Computed values

compound & space group & functional & result \\
\hline
KHg2ScCl8 & P-1 & r2SCAN+rVV10 & Bader partial charge averaged over K sites 0.87 e; Bader partial charge averaged over Hg sites 0.94 e; Bader partial charge averaged over Sc sites 2.02 e; Bader partial charge averaged over Cl sites -0.59 e \\
Rh3Pt & C2/m & r2SCAN & Bader partial charge averaged over Rh sites 0.08 e; Bader partial charge averaged over Pt sites -0.25 e \\
hexagonal K$_{3}$Co$_{2}$H$_{9}$ & P6$_{3}$/mmc, #194 & r2SCAN & Bader partial charge averaged over K sites 0.82 e; Bader partial charge averaged over Co sites 0.48 e; Bader partial charge averaged over H sites -0.38 e \\
tetragonal BaCa$_{2}$Zn & I4/mmm, #139 & r2SCAN & Bader partial charge averaged over Ba sites 0.82 e; Bader partial charge averaged over Ca sites 0.37 e; Bader partial charge averaged over Zn sites -1.56 e \\
orthorhombic CaCr$_{2}$O$_{4}$ & Cmcm, #63 & r2SCAN+U & Bader partial charge averaged over Ca sites 1.56 e; Bader partial charge averaged over Cr sites 1.84 e; Bader partial charge averaged over O sites -1.31 e \\
hexagonal LaNi$_{2}$Al$_{9}$ & P6/mmm, #191 & r2SCAN & Bader partial charge averaged over La sites 1.30 e; Bader partial charge averaged over Ni sites -4.77 e; Bader partial charge averaged over Al sites 0.92 e \\
MgMn4Si8O22 & P1 & r2SCAN+U & Bader partial charge averaged over Mg sites 1.78 e; Bader partial charge averaged over Mn sites 1.73 e; Bader partial charge averaged over Si sites 3.34 e; Bader partial charge averaged over O sites -1.61 e \\
tetragonal TiNb$_{2}$Ga$_{2}$ & P4/mbm, #127 & r2SCAN & Bader partial charge averaged over Ti sites 1.13 e; Bader partial charge averaged over Nb sites 0.59 e; Bader partial charge averaged over Ga sites -1.16 e \\
cubic FeRhPtCu & F$\bar{4}$3m, #216 & r2SCAN & Bader partial charge averaged over Fe sites 0.85 e; Bader partial charge averaged over Rh sites -0.30 e; Bader partial charge averaged over Pt sites -0.81 e; Bader partial charge averaged over Cu sites 0.26 e \\
monoclinic Na$_{3}$Pa$_{2}$PuTe$_{6}$ & C2/m, #12 & r2SCAN+rVV10 & Bader partial charge averaged over Na sites 0.85 e; Bader partial charge averaged over Pa sites 1.78 e; Bader partial charge averaged over Pu sites 1.44 e; Bader partial charge averaged over Te sites -1.26 e \\
tetragonal Sr$_{3}$YSn$_{12}$ & P4/mmm, #123 & r2SCAN & Bader partial charge averaged over Sr sites 1.28 e; Bader partial charge averaged over Y sites 1.56 e; Bader partial charge averaged over Sn sites -0.45 e \\
cubic Ca$_{3}$PI$_{3}$ & I4$_{1}$32, #214 & r2SCAN+rVV10 & Bader partial charge averaged over Ca sites 1.48 e; Bader partial charge averaged over P sites -2.06 e; Bader partial charge averaged over I sites -0.79 e \\
trigonal Tl$_{3}$Mg$_{2}$MnCl$_{9}$ & P$\bar{3}$m1, #164 & r2SCAN+U+rVV10 & Bader partial charge averaged over Tl sites 0.80 e; Bader partial charge averaged over Mg sites 1.74 e; Bader partial charge averaged over Mn sites 1.48 e; Bader partial charge averaged over Cl sites -0.82 e \\
hexagonal Sc$_{4}$C$_{2}$SbSe & P$\bar{6}$m2, #187 & r2SCAN & Bader partial charge averaged over Sc sites 1.70 e; Bader partial charge averaged over C sites -2.22 e; Bader partial charge averaged over Sb sites -1.06 e; Bader partial charge averaged over Se sites -1.32 e \\
monoclinic Ba$_{2}$Ca(VO)$_{2}$(PO$_{4}$)$_{4}$ & Pc, #7 & r2SCAN & Bader partial charge averaged over Ba sites 1.73 e; Bader partial charge averaged over Ca sites 1.65 e; Bader partial charge averaged over V sites 2.34 e; Bader partial charge averaged over P sites 3.86 e; Bader partial charge averaged over O sites -1.40 e \\
monoclinic SrPt$_{4}$As$_{6}$ & C2/c, #15 & r2SCAN & Bader partial charge averaged over Sr sites 1.48 e; Bader partial charge averaged over Pt sites -0.52 e; Bader partial charge averaged over As sites 0.10 e \\
orthorhombic Cs$_{2}$ZnZrS$_{4}$ & Fddd, #70 & r2SCAN+rVV10 & Bader partial charge averaged over Cs sites 0.83 e; Bader partial charge averaged over Zn sites 0.84 e; Bader partial charge averaged over Zr sites 2.00 e; Bader partial charge averaged over S sites -1.13 e \\
hexagonal MgNb$_{2}$C & P6$_{3}$/mmc, #194 & r2SCAN & Bader partial charge averaged over Mg sites 1.37 e; Bader partial charge averaged over Nb sites 0.28 e; Bader partial charge averaged over C sites -1.92 e \\
NaLaPd2In4 & Amm2 & r2SCAN & Bader partial charge averaged over Na sites 0.80 e; Bader partial charge averaged over La sites 1.44 e; Bader partial charge averaged over Pd sites -1.05 e; Bader partial charge averaged over In sites -0.04 e \\
orthorhombic GaPSe$_{4}$ & P222, #16 & r2SCAN+rVV10 & Bader partial charge averaged over Ga sites 1.09 e; Bader partial charge averaged over P sites 0.52 e; Bader partial charge averaged over Se sites -0.40 e \\
monoclinic Y$_{6}$Si$_{2}$BiTe$_{3}$ & C2/m, #12 & r2SCAN+rVV10 & Bader partial charge averaged over Y sites 1.72 e; Bader partial charge averaged over Si sites -2.17 e; Bader partial charge averaged over Bi sites -1.70 e; Bader partial charge averaged over Te sites -1.42 e \\
orthorhombic Sr$_{12}$Cu$_{5}$In & Immm, #71 & r2SCAN & Bader partial charge averaged over Cu sites -1.62 e; Bader partial charge averaged over In sites -2.72 e \\
orthorhombic Rb$_{3}$Ca$_{2}$Br$_{3}$Cl$_{4}$ & Immm, #71 & r2SCAN+rVV10 & Bader partial charge averaged over Rb sites 0.89 e; Bader partial charge averaged over Ca sites 1.56 e; Bader partial charge averaged over Br sites -0.81 e; Bader partial charge averaged over Cl sites -0.84 e \\
WNi12In3 & P4/mmm & r2SCAN & Bader partial charge averaged over W sites 0.85 e; Bader partial charge averaged over Ni sites -0.20 e; Bader partial charge averaged over In sites 0.53 e \\
trigonal MnAuSn$_{2}$ & P$\bar{3}$m1, #164 & r2SCAN & Bader partial charge averaged over Mn sites 0.60 e; Bader partial charge averaged over Au sites -1.05 e; Bader partial charge averaged over Sn sites 0.23 e \\
orthorhombic Li$_{3}$OsCl$_{8}$ & C222, #21 & r2SCAN & Bader partial charge averaged over Li sites 0.91 e; Bader partial charge averaged over Os sites 1.71 e; Bader partial charge averaged over Cl sites -0.56 e \\
monoclinic C$_{8}$H$_{14}$N$_{2}$O$_{7}$S$_{2}$ & P2/c, #13 & r2SCAN+rVV10 & Bader partial charge averaged over C sites 0.62 e; Bader partial charge averaged over H sites 0.25 e; Bader partial charge averaged over O sites -1.09 e; Bader partial charge averaged over N sites -0.62 e; Bader partial charge averaged over S sites 0.18 e \\
CaPt2Si & P6222 & r2SCAN & Bader partial charge averaged over Ca sites 1.47 e; Bader partial charge averaged over Pt sites -1.47 e; Bader partial charge averaged over Si sites 1.47 e \\
monoclinic K$_{2}$SrCeO$_{4}$ & P2/m, #10 & r2SCAN & Bader partial charge averaged over K sites 0.81 e; Bader partial charge averaged over Sr sites 1.55 e; Bader partial charge averaged over Ce sites 2.26 e; Bader partial charge averaged over O sites -1.36 e \\
monoclinic Ba$_{3}$Sr$_{2}$Pd$_{2}$ & C2/m, #12 & r2SCAN & Bader partial charge averaged over Ba sites 0.88 e; Bader partial charge averaged over Sr sites 0.67 e; Bader partial charge averaged over Pd sites -1.99 e \\
Ti2IrB2 & P4/mbm & r2SCAN & Bader partial charge averaged over Ti sites 1.55 e; Bader partial charge averaged over Ir sites -1.20 e; Bader partial charge averaged over B sites -0.95 e \\
cubic Ba$_{4}$O$_{3}$F & Pm$\bar{3}$m, #221 & r2SCAN & Bader partial charge averaged over Ba sites 1.35 e; Bader partial charge averaged over O sites -1.50 e; Bader partial charge averaged over F sites -0.89 e \\